First-principles data

NF₃ on hydroxylated bixbyite Y₂O₃(111) with 3.1 bridging OH per nm², coverage 0.52 per nm², intact | r²SCAN+rVV10 (remark: at best metastable, as a reacted form is lower in r2SCAN+rVV10) | shortest bond from adsorbate N to surface Y: 2.95 Å | largest change in F-N bond length on adsorption: -0.018 Å